DFT results

Task: estimate the r²SCAN result for tetragonal Pb3SeTe2 in No. 139 (remark: without LO-TO splitting).
Answer: top optical phonon 110 cm-1

Task: estimate the r2SCAN+D3(BJ) result for In2S2Se in R-3m (remark: without LO-TO splitting).
Answer: top optical phonon 290 cm-1

Task: estimate the r²SCAN result for hexagonal LuFeSi in No. 189 (remark: doubtful; without LO-TO splitting).
Answer: top optical phonon 360 cm-1

Task: estimate the GGA-PBEsol result for HgZn3Se3Te in R3m (remark: without LO-TO splitting).
Answer: top optical phonon 231 cm-1

Q: What does PET-OMat-S (machine-learned potential) give for tetragonal Pb4ZnS3Se2 in No. 107 (remark: without LO-TO splitting)?
A: The top optical phonon is 238 cm-1.

Q: What does Stillinger-Weber (force field) give for trigonal CdHgSTe in No. 156 (+1% biaxial strain in the (11-20) plane) (remark: without LO-TO splitting)?
A: The top optical phonon is 345 cm-1.

Q: What does GGA-PBEsol give for tetragonal SrMgZnSi2 in No. 131 (remark: without LO-TO splitting)?
A: The top optical phonon is 388 cm-1.

Q: What does MACE-MPA-0 (machine-learned potential) give for ScAlSi2 in P-3m1 (remark: without LO-TO splitting)?
A: The top optical phonon is 384 cm-1.

Task: estimate the rVV10 result for trigonal Ca6SO2I6 in No. 162 (remark: without LO-TO splitting).
Answer: top optical phonon 300 cm-1

Task: estimate the MACE-MPA-0 (machine-learned potential) result for rhombohedral TaWCSi in No. 160 (remark: without LO-TO splitting).
Answer: top optical phonon 444 cm-1

Task: estimate the PET-OMat-S (machine-learned potential) result for tetragonal Hg2Be2S3Te in No. 99 (remark: without LO-TO splitting).
Answer: top optical phonon 547 cm-1

Q: What does r2SCAN+D3(BJ) give for monoclinic C4H4N6S2 in No. 15 (remark: without LO-TO splitting)?
A: The top optical phonon is 3259 cm-1.

Task: estimate the GFN1-xTB (tight binding) result for Pb4CdSe3Te2 in R-3m (remark: without LO-TO splitting).
Answer: top optical phonon 182 cm-1

Task: estimate the GGA-PBEsol result for cubic Ti6Ga2O in No. 225 (remark: without LO-TO splitting).
Answer: top optical phonon 517 cm-1

Task: estimate the MACE-MPA-0 (machine-learned potential) result for monoclinic Ta2TiO6 in No. 8 (remark: without LO-TO splitting).
Answer: top optical phonon 670 cm-1

Task: estimate the MACE-MPA-0 (machine-learned potential) result for HfPdRuGa in F-43m (remark: without LO-TO splitting).
Answer: top optical phonon 161 cm-1